Simulation summary

La_Ta in tantalum nitride [P6̄m2] was studied in r²SCAN (remark: not checked against measurements; a structure wasn't relaxed in its final electronic state; may not be converged with the cell's size), where its dissolution energy of La with elemental bulk La and Ta as reference states equals 4.92 eV.
W_i in amorphous GeSe (q = +6, EF = Eg/2 above the VBM, average of the lowest-energy sites of all cells) was studied in r²SCAN (remark: not checked against measurements; a learned potential made the glass), where its formation energy in the W-rich limit (bulk W reference) equals 4.26 eV and its incorporation energy relative to an isolated W atom equals -3.67 eV.
Within PBEsol on r²SCAN geometries, an extra Au atom in amorphous InGaZnO4 (charge +3, Fermi level at mid-gap, mean over cells' lowest sites) (remark: not checked against measurements; a learned potential made the glass) is found to have a formation energy in the Au-rich limit (bulk Au reference) of 0.97 eV and an incorporation energy relative to an isolated Au atom of -2.76 eV.
Within r²SCAN+rVV10 on r²SCAN geometries, Rh_i in amorphous CaMgSi₂O₆ (charge state 0, averaged over the lowest-energy site in each cell) (remark: not checked against measurements; a learned potential made the glass) is found to have a formation energy in the Rh-rich limit (bulk Rh reference) of 2.87 eV and an incorporation energy relative to an isolated Rh atom of -2.91 eV.
Within optB86b-vdW on r²SCAN geometries, Mn_B in tantalum diboride [P6/mmm] (remark: not checked against measurements) is found to have a dissolution energy of Mn with elemental bulk Mn and B as reference states of 1.16 eV.
one excess Ta atom in methyl-terminated silicate glass (SiCOH) having 2 methyl groups per 3 Si atoms (charge state 0, averaged over the lowest-energy site in each cell) was studied in PBEsol on r²SCAN geometries (remark: not checked against measurements; the glass is a bond-switching model), where its formation energy in the Ta-rich limit (bulk Ta reference) equals 4.36 eV and its incorporation energy relative to an isolated Ta atom equals -4.57 eV.
Snᵢ in divanadium nitride [P3̄1m] was studied in r²SCAN (remark: not checked against measurements), where its Sn defect formation energy (reference: elemental bulk Sn) equals 7.31 eV.
Within r²SCAN, Ca_Si in tantalum disilicide [P6₂22] (element-rich limits at μi = μi(pure element) or where a vacancy formation energy reaches zero, other compounds neglected) (remark: not checked against measurements) is found to have a solution energy of Ca under Ta-rich conditions, relative to bulk Ca of 2.89 eV and a solution energy of Ca under Si-rich conditions, relative to bulk Ca of 3.58 eV.
Within RPBE on r²SCAN geometries, Zn on O's site in IrO2 [P42/mnm] (rich limits set by the pure elements or spontaneous vacancies, ignoring other compounds) (remark: not checked against measurements) is found to have a solution energy of Zn under Ir-rich conditions, relative to bulk Zn of 2.94 eV and a solution energy of Zn under O-rich conditions, relative to bulk Zn of 3.85 eV.
Ga_Ta in tantalum hemicarbide [P3̄m1] was studied in PBEsol on r²SCAN geometries (remark: not checked against measurements), where its dissolution energy of Ga with elemental bulk Ga and Ta as reference states equals 2.72 eV.
Within r²SCAN, Os on Ni's site in NiSi2 [Fm-3m] (rich limits set by the pure elements or spontaneous vacancies, ignoring other compounds) (remark: not checked against measurements) is found to have a solution energy of Os under Ni-rich conditions, relative to bulk Os of -1.06 eV and a solution energy of Os under Si-rich conditions, relative to bulk Os of -1.39 eV.
Within RPBE on r²SCAN geometries, Sb_Nb in diniobium nitride [P3̄1m] (remark: not checked against measurements) is found to have a dissolution energy of Sb with elemental bulk Sb and Nb as reference states of 3.68 eV.